trigonal ordered In0.5Ga0.5N (P3m1), V(In)⁰ (site 2 of 3), 36 atoms/cell | GGA-PBEsol | total spin magnetic moment of the cell: 3 μ_B | maximum local spin moment: 0.481 μ_B
Hf3Ti3C2N4 (Cm), neutral C vacancy (next to 2 Hf and 4 Ti), 36-atom cell, from the pure elements | MACE-MPA-0 (machine-learned potential) | ΔEf: 1.78 eV
(0001) corundum-type O3Ti2 surface, 9.3 Å thick film | LDA | WF: 3.41 eV [measured: O3Ti2 (R-3c): work function 3.9 eV (single crystal, (10-12) face, UHV cleaved)]
orthorhombic ordered Sr0.5Ca0.5H2 (Pmn21) | GGA-PBE | cell parameter a: 3.727 Å | cell parameter along the b axis: 6.137 Å | unit-cell parameter c: 7.033 Å | ρ: 2.720 g cm⁻³ | average nearest-neighbor distance: 2.359 Å | minimum distance between any two atoms: 2.261 Å